DFT results

[rev-vdW-DF2] the reaction CCHCHCHCC* + O* → CCCHCHCC* + OH* on Rh(100) (remark: this method missed its lab check): activation energy relative to the separately adsorbed reactants = 1.50 eV
[RPBE//rev-vdW-DF2] step from cyclo[C(CH3)CCCHCH(O)]* and O* (initial state) to cyclo[C(CH2)CCCHCH(O)]* and OH* (final state) on the Ir(100) facet: activation energy relative to the separately adsorbed reactants = 1.10 eV
[RPBE//rev-vdW-DF2] the reaction H2O* + O* → 2 OH* on Al/Ru-terminated RuAl(110): activation energy relative to the separately adsorbed reactants = 0.48 eV
[rev-vdW-DF2] reaction Ru(EtCp)2* + O* → Ru(EtCp)* + cyclo[C(CH2CH3)CHCH(O)CHCH]* on Ru(10-11) (remark: this method missed its lab check; only an estimate, as no saddle converged): activation energy relative to the separately adsorbed reactants = 1.69 eV